Computed values

Compound  System  Theory  Remark  Equilibrium defect charge at EF − EV = 0, referenced to the 4H-SiC valence band [e]  Stable charge state for EF at the 4H-SiC conduction band minimum [e]
interstitial C near the interface of SiO2 with the polar 4H-SiC faces, (0001) and (000-1)  4.2 Å into the 4H-SiC from interface 1, the Si face, (0001), of 4H-SiC against SiO2, bonded to 1 C + 2 Si at charge +2, bonded to 1 C + 3 Si at charge -2  HISS  one site in one model; shallow levels aren't counted; a lower state of another sort isn't counted; its depth differs with its charge  2  -1
extra hydrogen atom in an interstitial position near the Al2O3/SiC(0001) boundary (4H polytype)  1.2 Å into the amorphous Al2O3 from interface 1, the Si face, (0001), of 4H-SiC against Al2O3, bonded to 1 O at charge +1, bonded to 2 Al at charge -1  HISS  one site in one model; shallow levels aren't counted; includes a wider rearrangement of the stack; its depth differs with its charge  1  -1